Simulation summary

Task: estimate the rev-vdW-DF2//r2SCAN+rVV10 result for the reaction Hf(tfac)2* + F* + Htfac(g) → Hf(tfac)3* + HF(g) (tfac = trifluoroacetylacetonate) at a top Hf atom (originally bonded to 6 F) on (100) HfF$_{4}$ (periodic surface cell, 1.52 nm² in area) (remark: not checked against measurements; a state may be metastable; crowded by its periodic images).
Answer: reaction energy of the ligand's uptake 0.31 eV

Q: What does r2SCAN+rVV10 give for the reaction Zr(C2H5)2* + F* + C2H6(g) → Zr(C2H5)3* + HF(g) at a top Zr atom (originally bonded to 6 F; already out on the surface, 6.4 Å from its lattice site) on fluorinated (-111)-oriented slab of monoclinic ZrO$_{2}$ with 18.0 × 10¹⁴ fluorine atoms per cm² (rebuilt surface structure, A$_{cell}$ = 1.33 nm²) (remark: not checked against measurements; the last uptake includes an O atom's return to its site; the surface has many rebuilt forms, and lower ones may exist; the surface is metastable, as it has a lower form)?
A: The reaction energy of the ligand's uptake is 2.61 eV.